formula, space group, functional, net moment [μB/atom]
Mn₂IrCu, "C2/m, monoclinic", revPBE, 0.00